Simulation summary

| formula | symmetry | measured | method | remark | result |
|---|---|---|---|---|---|
| (CO2)3(BCl3) | P1 | - | r2SCAN+rVV10 | - | bulk modulus 7 GPa |
| PbGd₁₅O₂₄ | P1 | - | r²SCAN | - | formation energy -3.55 eV per atom |
| MgSe | P6₃/mmc | MgSe (rock-salt, Fm-3m): electronic permittivity 5.95 | r²SCAN | - | electronic permittivity by r2SCAN 4.64 |
| LaMgSi | Pnma | - | r²SCAN | - | mean energy of a set of vacancies 1.49 eV |
| Nd₇Sc₈ThO₂₄ | Pm | - | r²SCAN | 4f moments left out; the magnetic order is undecided | largest atomic moment 0.13 μB; magnetisation 0.02 T; size of the spin polarisation at Fermi level 46 % |
| HfOSe | P4/nmm | - | r2SCAN+rVV10 | - | density 10.39 g/cm³; energy above competing phases 78 meV/atom; cohesive energy 6.73 eV/atom |
| BaCa₄Te₅ | C2/m | - | r2SCAN+rVV10 | - | shear modulus 24 GPa; Young's modulus 61 GPa |
| Ca₃WO₆ | R3 | - | HSE | - | electronic permittivity 3.64; lowest optical vibration at Γ 157 cm⁻¹; highest vibration at Γ, with the longitudinal shift 824 cm⁻¹ |
| Zn₄Ti₃Ge₃O₁₆ | R32 | - | a fit to the RPA's screening (on r2SCAN's bands) | - | inverse range of the screening 1.40 Å⁻¹ |
| Li2GdSiO3N | Cm | - | r²SCAN | the magnetic order is undecided | magnetic moment 0.00 μB per atom |
| BeCN2 | Pna21 | - | r²SCAN | - | calculated band gap 6.02 eV |
| Ba3NiO4 | Cmcm | - | r²SCAN | - | density 5.99 g/cm³; energy above competing phases 54 meV/atom; cohesive energy 5.12 eV/atom |